Simulation summary

Q: What does an optimally tuned hybrid (PBE-based) give for monoclinic Rb₂AuInI₆ (space group C2/m, monoclinic)?
A: The tuned SR EXX fraction is 44.9 % and the spread of the WF selected for tuning is 2.37 Å².

Task: estimate the an optimally tuned hybrid (PBE-based) result for double perovskite Ba₂YSbO₆ (space group Fm-3m, cubic).
Answer: tuned SR EXX fraction 25.0 % and spread of the WF selected for tuning 1.27 Å²

Task: estimate the an optimally tuned hybrid (PBE-based) result for orthorhombic In₂AlN₃ (space group Cmc2₁, orthorhombic).
Answer: tuned SR EXX fraction 19.2 % and spread of the WF selected for tuning 1.97 Å²

Task: estimate the an optimally tuned hybrid (PBE-based) result for rhombohedral Mg₃TeSe₂ (space group R3m, rhombohedral).
Answer: tuned SR EXX fraction 43.8 % and spread of the WF selected for tuning 2.78 Å²

Task: estimate the an optimally tuned hybrid (PBE-based) result for defect chalcopyrite mercury gallium sulfide (space group I-4, tetragonal).
Answer: tuned SR EXX fraction 26.2 % and spread of the WF selected for tuning 2.39 Å²

Q: What does an optimally tuned hybrid (PBE-based) give for anti-Ruddlesden–Popper Ba₄As₂O (space group I4/mmm, tetragonal)?
A: The tuned SR EXX fraction is 26.9 % and the spread of the WF selected for tuning is 4.26 Å².

Task: estimate the an optimally tuned hybrid (PBE-based) result for K2NiF4-type Rb2ZnF4 (space group I4/mmm).
Answer: tuned SR EXX fraction 42.4 % and spread of the WF selected for tuning 0.87 Å²

Task: estimate the an optimally tuned hybrid (PBE-based) result for rhombohedral Cs₂LiAl₃F₁₂ (space group R-3m, rhombohedral).
Answer: tuned SR EXX fraction 47.8 % and spread of the WF selected for tuning 0.57 Å²

Task: estimate the an optimally tuned hybrid (PBE-based) result for double perovskite Cs2AgInBr6 (space group Fm-3m).
Answer: tuned SR EXX fraction 43.3 % and spread of the WF selected for tuning 1.91 Å²

Task: estimate the an optimally tuned hybrid (PBE-based) result for orthorhombic Ba₂ZnAs₂ (space group Ibam, orthorhombic).
Answer: tuned SR EXX fraction 26.4 % and spread of the WF selected for tuning 3.87 Å²

Q: What does an optimally tuned hybrid (PBE-based) give for double perovskite barium indium tantalate?
A: The tuned SR EXX fraction is 23.6 % and the spread of the WF selected for tuning is 1.62 Å².

Task: estimate the an optimally tuned hybrid (PBE-based) result for orthorhombic Sr₅(BO₃)₃Cl (space group C222₁, orthorhombic).
Answer: tuned SR EXX fraction 33.4 % and spread of the WF selected for tuning 1.10 Å²

Q: What does an optimally tuned hybrid (PBE-based) give for Tl2AgGaF6 (space group Fm-3m)?
A: The tuned SR EXX fraction is 46.6 % and the spread of the WF selected for tuning is 0.85 Å².

Task: estimate the an optimally tuned hybrid (PBE-based) result for tetragonal Ba₂OTe (space group P4/nmm, tetragonal).
Answer: tuned SR EXX fraction 41.3 % and spread of the WF selected for tuning 3.46 Å²

Q: What does an optimally tuned hybrid (PBE-based) give for tetragonal BaAg₂GeS₄ (space group I-42m, tetragonal)?
A: The tuned SR EXX fraction is 28.2 % and the spread of the WF selected for tuning is 2.38 Å².

Q: What does an optimally tuned hybrid (PBE-based) give for monoclinic Rb₂K₄O₃ (space group C2/m, monoclinic)?
A: The tuned SR EXX fraction is 25.0 % and the spread of the WF selected for tuning is 1.50 Å².